| Crystal | Symmetry | Case | Method | Result |
|---|---|---|---|---|
| Ga2Ta4N | Pbam, orthorhombic | - | DFT-HSE06 | density of states within about 0.4 eV of the Fermi energy 0.294 states/eV per atom |
| Rh6YSi4 | P-6m2, hexagonal | Pt on the Rh site (Pt_Rh) (4-fold site), on 1 of 18 sublattice sites | DFT-HSE06 | density of states within about 0.4 eV of the Fermi energy 0.257 states/eV per atom |
| Mo2W3GeSi9 | Fmm2, orthorhombic | neutral missing W atom (v_W) (next to 10 Si), 45-atom supercell | DFT-HSE06 | density of states within about 0.4 eV of the Fermi energy 0.082 states/eV per atom |
| Pd6Pt2AsP | Cm, monoclinic | - | DFT-PBEsol | density of states within about 0.4 eV of the Fermi energy 0.497 states/eV per atom; energy of mixing ΔE_mix (reference states: PtPd3P and PtPd3As, both in space group C2/m) 4.737 meV per atom |
| NiAs-type aluminium arsenide | P6_3/mmc, hexagonal | - | DFT-PBEsol | density of states within about 0.4 eV of the Fermi energy 0.236 states/eV per atom |
| Al3CuRu2 | P4/mmm, tetragonal | - | DFT (LDA) | density of states within about 0.4 eV of the Fermi energy 0.404 states/eV per atom |
| A15 Mo3Si | Pm-3n | In substituting for Mo, 1 in 24 | HSE12s | density of states within about 0.4 eV of the Fermi energy 0.411 states/eV per atom |
| Ni5Nb | F-43m, cubic | neutral missing Nb atom (v_Nb), 24-atom supercell | HSEsol | density of states within about 0.4 eV of the Fermi energy 0.605 states/eV per atom |